First-principles data

r2SCAN with semicore states gives an In atom (bonded to 6 O at 2.10 to 2.38 Å) in a-InGaZnO4 (defect-free, quenched sample 3) (remark: such values missed their lab check, which had only other elements; a learned potential made the glass) a ¹¹⁵In C_Q of -127 MHz.
transition-state theory on r2SCAN+rVV10 predicts that methanesulfonic acid adsorbed on amorphous SiO2 with 4.1 OH per nm² (1.45 nm² cell, gas at 10 Pa) (remark: not checked against measurements; one patch of a glass that a learned potential made; the slab has a lower form) has a lg θeq for molecular adsorption at 250 °C, with no reactions considered of -2.7.
HSE06 predicts that Hf-site Li in m-HfO2 (in its lowest form at each charge) (remark: not checked against measurements) has a defect relaxation volume in charge state -1 at EF = E_VBM of 1.1 Å^3, a relaxation volume at charge -1, Fermi level at the bottom of the conduction band of 1.0 Å^3, a sensitivity of the defect formation energy to biaxial tensile strain in the (001) plane, charge state -1, electron chemical potential at the VBM of -30 meV/% and a first derivative of the defect formation energy with respect to tensile strain, [100] uniaxial stress, q = -1, Fermi level pinned at the top of the valence band of -83 meV/%.
optB88-vdW//rev-vdW-DF2 gives cyclo[C(CH)CCHCHCH]* → cyclo[C(CH)CCCHCH]* + H* on Si-terminated PtSi(011) (b < a < c) (remark: not checked against measurements) a reaction energy E_rxn, non-interacting separate adsorbates of 0.59 eV.
r2SCAN on HSE06 geometries predicts that an interstitial Ti atom in Si (charge +1, spin 3/2, about Td symmetry, nucleus: Si with 4 Si at 2.33 to 2.42 Å and 1 Ti at 2.47 Å, 2.47 Å from the atom with the most spin, mean of 4 alike) has an atomic spin population (Voronoi partitioning) of 0.048 electrons.
RPBE//rev-vdW-DF2 predicts that NH3 coadsorbed with acac on Ru(0001) (acac preadsorbed at 2.5 nm⁻²) (1.59 nm² cell, acac: acetylacetonate) (remark: the same calculation in rev-vdW-DF2 missed its lab check on clean surfaces; the clean surface's cell may differ in width) has a coverage-induced change in adsorption energy from the clean surface (positive if weaker) of -0.17 eV.
r²SCAN gives Si-site Ag in beta-Si3N4 (space group P63/m, #176) (in its lowest form at each charge) (remark: not checked against measurements) a defect relaxation volume in charge state -3 at EF = E_VBM of 16.7 Å^3, a relaxation volume at charge -3, Fermi level at the bottom of the conduction band of 9.8 Å^3, a sensitivity of the defect formation energy to biaxial tensile strain in the (001) plane, charge state -3, electron chemical potential at the VBM of -372 meV/%, a strain derivative of the defect formation energy for uniaxial stress along [100] (tensile strain positive), charge state -3, EF at the VBM, minimum over defect orientations of -167 meV/% and a max. dE_f/dε over orientations (uniaxial stress ∥ [100], tensile ε > 0, q = -3, EF = E_VBM) of -4 meV/%.